{"formula": "FeGe2", "sg": "I4/mcm", "case": "In substituting for Fe, 1 in 8", "xc": "MACE-MPA-0 (machine-learned potential)", "substitution energy E_sub [eV]": 1.61}
{"formula": "delafossite AgAlO2", "sg": "R-3m, No. 166", "case": "substitutional Au on the Ag site, 1-in-7 replacement", "xc": "mBEEF", "remark": "doubtful: it includes the strain energy of another functional's geometry", "substitution energy E_sub [eV]": 0.18}
{"formula": "chalcopyrite CuAlS2", "sg": "I-42d", "case": "Fe substituting for Cu, 1 in 8", "xc": "SCAN+rVV10", "remark": "doubtful: it includes the strain energy of another functional's geometry", "substitution energy E_sub [eV]": 0.74}
{"formula": "chalcopyrite CuGaSe2", "sg": "I-42d, No. 122", "case": "substitutional As on the Se site, 1-in-16 replacement", "xc": "GGA-PBEsol", "substitution energy E_sub [eV]": 1.02}
{"formula": "Hf2SnSSe5", "sg": "P3m1, No. 156", "case": "substitutional Zr on the Sn site, 1-in-4 replacement", "xc": "HSE06+D3(BJ)", "remark": "doubtful: it includes the strain energy of another functional's geometry", "substitution energy E_sub [eV]": -2.67}
{"formula": "Zr2IrNi3Si4", "sg": "P-4m2, No. 115", "case": "substitutional Ta on the Zr site, 1-in-8 replacement", "xc": "r2SCAN+SOC", "substitution energy E_sub [eV]": 2.04}
{"formula": "TaPd2", "sg": "Immm, No. 71", "case": "substitutional Ni on the Pd site, 1-in-18 replacement", "xc": "GGA-PBEsol", "substitution energy E_sub [eV]": 0.48}
{"formula": "ScS", "sg": "P63/mmc, No. 194", "case": "substitutional Ti on the Sc site, 1-in-18 replacement", "xc": "GGA-PBEsol", "substitution energy E_sub [eV]": 1.02}
{"formula": "La2Ni3CuAs4", "sg": "P-4m2, No. 115", "case": "substitutional Pt on the Cu site, 1-in-4 replacement", "xc": "MACE-MPA-0 (machine-learned potential)", "substitution energy E_sub [eV]": -0.52}
{"formula": "Ta3Si", "sg": "P1, No. 1", "case": "substitutional Nb on the Ta site (4-fold site), 1-in-24 replacement", "xc": "BEEF-vdW", "remark": "doubtful: it includes the strain energy of another functional's geometry", "substitution energy E_sub [eV]": -0.06}
{"formula": "Cd3ZnS3Se", "sg": "Cm, No. 8", "case": "substitutional Cu on the Zn site, 1-in-4 replacement", "xc": "BEEF-vdW", "remark": "doubtful: it includes the strain energy of another functional's geometry", "substitution energy E_sub [eV]": 1.78}
{"formula": "delafossite LaCuO2", "sg": "R-3m", "case": "Lu substituting for La, 1 in 8", "xc": "GGA-PBEsol", "substitution energy E_sub [eV]": 0.15}
{"formula": "AuAg3", "sg": "I4/mmm, No. 139", "case": "substitutional Hg on the Au site, 1-in-8 replacement", "xc": "HSE06 hybrid DFT", "remark": "doubtful", "substitution energy E_sub [eV]": -0.02}
{"formula": "NbWMo2Te8", "sg": "Pm, No. 6", "case": "substitutional Se on the Te site (site 7 of 8), 1-in-32 replacement", "xc": "PET-OMat-S (machine-learned potential)", "remark": "doubtful: it includes the strain energy of another functional's geometry", "substitution energy E_sub [eV]": -0.37}
{"formula": "MnFe2Al", "sg": "I4/mmm, No. 139", "case": "substitutional Ga on the Al site, 1-in-8 replacement", "xc": "SevenNet-0 (machine-learned potential)", "substitution energy E_sub [eV]": 0.46}
{"formula": "BaPdSiGe2", "sg": "I4mm, No. 107", "case": "substitutional As on the Ge site, 1-in-10 replacement", "xc": "GGA-PBEsol", "remark": "doubtful", "substitution energy E_sub [eV]": -0.18}
{"formula": "YInO3", "sg": "P63cm", "case": "Li substituting for In, 1 in 6", "xc": "GGA-PBEsol", "substitution energy E_sub [eV]": 3.34}
{"formula": "Ag2HgGeS3Se", "sg": "Cm, No. 8", "case": "substitutional In on the Hg site, 1-in-4 replacement", "xc": "r2SCAN+D3(BJ)", "remark": "doubtful", "substitution energy E_sub [eV]": -0.43}
{"formula": "Sn3Sb4", "sg": "C2/m", "case": "Bi substituting for Sn (site 1 of 3), 1 in 18", "xc": "GGA-PBEsol", "substitution energy E_sub [eV]": 0.24}
{"formula": "GeSiCSn", "sg": "Cm, No. 8", "case": "substitutional Al on the Ge site (site 1 of 3), 1-in-6 replacement", "xc": "MACE-MPA-0 (machine-learned potential)", "remark": "doubtful: it relaxed to a cell whose proportions differ from the given one's by over 8%", "substitution energy E_sub [eV]": 0.27}
{"formula": "Mg3Nb6O11", "sg": "P-3m1", "case": "Br substituting for O (next to 1 Mg and 3 Nb), 1 in 22", "xc": "r2SCAN meta-GGA", "substitution energy E_sub [eV]": 4.18}
{"formula": "Ba4ZnIn2", "sg": "I4/mmm", "case": "Pb substituting for In, 1 in 8", "xc": "SevenNet-l3i5 (machine-learned potential)", "substitution energy E_sub [eV]": -0.42}
{"formula": "LaPtSn2", "sg": "P21/m", "case": "K substituting for La (15-fold site), 1 in 8", "xc": "GGA-PBEsol", "remark": "doubtful", "substitution energy E_sub [eV]": 2.22}
{"formula": "Cu2MnSiS4", "sg": "Pmn21, No. 31", "case": "substitutional Sb on the S site (site 2 of 3), 1-in-16 replacement", "xc": "GGA-PBEsol", "substitution energy E_sub [eV]": 2.46}
{"formula": "A15 Mo3Sn", "sg": "Pm-3n, No. 223", "case": "substitutional Hf on the Mo site, 1-in-24 replacement", "xc": "PET-OMat-S (machine-learned potential)", "substitution energy E_sub [eV]": -0.61}
{"formula": "MgCu2SiS2Se2", "sg": "C2, No. 5", "case": "substitutional As on the S site, 1-in-8 replacement", "xc": "r2SCAN+D3(BJ)", "substitution energy E_sub [eV]": 2.07}
{"formula": "ZrNiCuZn", "sg": "F-43m, No. 216", "case": "substitutional Co on the Ni site, 1-in-8 replacement", "xc": "r2SCAN meta-GGA", "substitution energy E_sub [eV]": 0.35}
{"formula": "TlAuSe", "sg": "C2/m, No. 12", "case": "substitutional P on the Se site, 1-in-12 replacement", "xc": "PET-OMat-S (machine-learned potential)", "remark": "doubtful: it relaxed to a cell whose proportions differ from the given one's by over 8%", "substitution energy E_sub [eV]": 1.18}
{"formula": "Mg3Ru3Ga2B", "sg": "P31m, No. 157", "case": "substitutional Si on the Ga site, 1-in-6 replacement", "xc": "PET-MAD-S 1.6 (machine-learned potential)", "substitution energy E_sub [eV]": -0.33}
{"formula": "Hf3Te2", "sg": "I4/mmm, No. 139", "case": "substitutional Mo on the Hf site (13-fold site), 1-in-15 replacement", "xc": "r2SCAN+rVV10", "substitution energy E_sub [eV]": 1.45}
{"formula": "Ti2C", "sg": "I41/amd", "case": "P substituting for C, 1 in 8", "xc": "r2SCAN meta-GGA", "substitution energy E_sub [eV]": 0.88}
{"formula": "ordered Ge2.5Si4.5C", "sg": "Pm, No. 6", "case": "substitutional Sn on the Si site (site 4 of 9), 1-in-18 replacement", "xc": "r2SCAN meta-GGA", "substitution energy E_sub [eV]": 0.97}